Simulation summary

[r²SCAN] cubic Zr₄Ru₇Si₆ (Im3̄m), Ta_Zr center, 1 out of 8: near-Fermi-level density of states (DOS, window half-width ≈ 0.4 eV) = 0.593 states/eV per atom
[r²SCAN] tetragonal FeCoHfSi₂ (I4̄m2), neutral Co_Fe center, 25-atom supercell, referenced to the pure elements: E_form = -0.6 eV